Si (silicon), free-standing 2D crystal
functional: rev-vdW-DF2
work function: 4.70 eV

HfSeTe, sheet, two layers, turned 180°, Te over Te
functional: r²SCAN
remark: doubtful
work function: 4.81 eV

Al₂GeI₂, free-standing 2D crystal, bilayer, parallel stacking, I over Ge
functional: PBE+D3(BJ)
work function: 4.50 eV

TaS₂ (tantalum disulfide), free-standing 2D crystal, parallel-stacked bilayer with S directly above non-interfacial S
functional: rev-vdW-DF2
work function: 5.30 eV